DFT results

Compound  Symmetry  Theory  Average volume per atom [Å^3/atom]
SnSi4Ge2C3  Imm2, no. 44  GFN1-xTB (tight binding)  15.6